Calculated properties

Calculations on the (11-20) surface of InSbSnS (R3m) (4.8 Å film) with HLE16 yield an ionization potential of 5.98 eV.
Calculations on the (11-20) face of Al3InBAs5 (R3m) (film thickness 7.9 Å) with DFT (LDA) yield an ionization potential of 5.33 eV.
Calculations on the (100) surface of SrTcO3 (C2/m) (12.2 Å film) with DFT-HSE06 yield an ionization potential of 4.21 eV.
Calculations on the (100) face of NiVLaP2 (I-4m2) (film thickness 7.6 Å) with r²SCAN+rVV10 yield an ionization potential of 3.93 eV.
With DFT-PBEsol, we obtain for the (001) face of GaBiO3 (Pcca) (film thickness 5.0 Å) an ionization potential of 5.11 eV.
Calculations on the (100) face of In2CuAsS2 (I-4m2) (film thickness 8.1 Å) with rev-vdW-DF2 yield an ionization potential of 4.95 eV.
With TM, we obtain for the (010) face of HgCd2SeTe2 (Cmc21) (film thickness 3.9 Å) an ionization potential of 5.37 eV.
With DFT (LDA), we obtain for neutral Pt on the Se site (site 3 of 4) in a sheet of PtHf2Se4Te2 (simulation box of 27 atoms) an ionization potential of 5.09 eV.
Calculations on the (100) face of MgC2 (P42/mnm) (film thickness 3.9 Å) with DFT-r2SCAN yield an ionization potential of 6.92 eV.
Calculations on the (100) face of Ag2AsSe3 (Imm2) (film thickness 9.1 Å) with r²SCAN+SOC yield an ionization potential of 5.51 eV.
With vdW-DF3-opt2, we obtain for the (110) face of PbSrSe2 (P4/mmm) (film thickness 9.2 Å) an ionization potential of 4.54 eV.
Calculations on a free-standing 2D crystal of Sb6S4Te5 with DFT-HSE06 (remark: doubtful) yield an ionization potential of 5.35 eV.